We ran PBEsol on SrCaZn2Sn2 (P3m1) and found that its a-axis lattice constant is 4.656 Å and its c is 7.773 Å. When YLuSc2Ta4O16 (C2) is calculated with PBEsol, the formation energy from the elements is -3.28 eV atom⁻¹. We ran HISS on a (0 0 1)-oriented Co2Pt4Ni3 surface (C2/m) (film 12.8 angstroms in thickness) (remark: doubtful: it includes the strain energy of another functional's geometry) and found that its surface energy is 1.17 J m-2. When a (0 0 1)-oriented CaZnP surface (C2/m) (film 18.8 angstroms in thickness) is calculated with r²SCAN-L, the valence band maximum below the vacuum level is 2.99 eV. When Ba6Ag5Ga (C2/m) is calculated with BEEF-vdW, the density of electronic states g(E) within roughly 0.4 eV on either side of the Fermi level is 0.807 states/eV per atom. When a neutral vacancy on the C sublattice in Zr4InC2S (P-6m2) (32-atom cell, μi = μi(pure element)) is calculated with PBEsol, the ΔEf is 3.22 eV. When Ti3NTe (Cmcm) is calculated with HSEsol, the density of electronic states g(E) within roughly 0.4 eV on either side of the Fermi level is 0.543 states/eV per atom. When a neutral interstitial B atom in Ti6NO2 (P-31m) (27-atom cell, μi = μi(pure element)) is calculated with SCAN+rVV10 (remark: doubtful: it includes the strain energy of another functional's geometry), the ΔEf is -0.49 eV. When the (10-10) surface of Y2SiSe (R-3m) (4.7 Å film) is calculated with PBEsol, the surface energy is 1.23 J m-2. We ran HSE06 on CsTlO2 (R-3m) and found that its atomic volume is 18.1 Å^3/atom. When the neutral Sc self-interstitial in Sc2Sn3Bi (I41/amd) (24-atom cell, μi = μi(pure element)) is calculated with PBEsol, the ΔEf is 2.06 eV. We ran OFR2 on a thin film exposing the (11-20) face of ScAuIn (film thickness ~9 Å) and found that its density of electronic states g(E) within roughly 0.2 eV on either side of the Fermi level is 1.009 states/eV per atom. We ran r²SCAN on an Al substitutional on W in NiWO4 (nickel tungsten oxide) (P2/c) (x_Al = 25%) (remark: not the ground state) and found that its M_tot per cell is 5 μB and its max. atomic spin moment ms is 1.579 μB. When Ag5In3 (Cmmm) is calculated with PBEsol, the density of electronic states g(E) within roughly 0.4 eV on either side of the Fermi level is 0.306 states/eV per atom. When ordered Mg0.2Cd0.8S (R3m) is calculated with LDA, the CBM effective mass is 0.13 m₀. We ran PBEsol on a (001) film of TaNb2 (about 10 Å thick) and found that its a-axis lattice constant is 3.271 Å, its ⟨dNN⟩ is 2.774 Å and its thickness t measured between outermost atomic centres is 7.930 Å. We ran PET-OMat-S (machine-learned potential) on a Zn substitutional on Ga in Sc4Co3Ga (P4/mmm) (1 in every 4 substituted) and found that its ΔE_sub is 0.41 eV. When an Ag substitutional on Mo (8-fold site) in Nb3WMo2Co7 (R3m) (1 in every 8 substituted) is calculated with PBEsol, the ΔE_sub is 2.09 eV. When Pb substituting for Ag in LaAu4Ag2 (I4/mmm) (12.5% Pb) is calculated with r²SCAN+SOC, the density of electronic states g(E) within roughly 0.4 eV on either side of the Fermi level is 0.414 states/eV per atom. When Zr substituting for Ta in HfTaC2 (R-3m) (1 in 7) is calculated with r²SCAN, the ΔE_sub is -0.58 eV. We ran r²SCAN+D3(BJ) on an ultrathin sheet of 1T-tantalum disulphide (2 monolayers) and found that its ⟨dNN⟩ is 2.466 Å, its thickness t measured between outermost atomic centres is 8.989 Å and its average spacing between neighboring layers is 5.953 Å. We ran r²SCAN+rVV10 on a neutral vacancy on the O sublattice (site 3 of 3) in beta-dinickel diphosphate (33-atom cell, μi = μi(pure element)) (remark: not the ground state; doubtful: it includes the strain energy of another functional's geometry) and found that its ΔEf is 4.47 eV. We ran r²SCAN on a neutral vacancy on the Cu sublattice (3-fold site) in Sr3Cu4As4 (P-3m1) (33-site supercell) and found that its density of electronic states g(E) within roughly 0.4 eV on either side of the Fermi level is 0.417 states/eV per atom. When a Te substitutional on Se in Hf2SnS4Se2 (P-3m1) (1 in every 8 substituted) is calculated with optB88-vdW (remark: doubtful: it includes the strain energy of another functional's geometry), the ΔE_sub is 0.72 eV.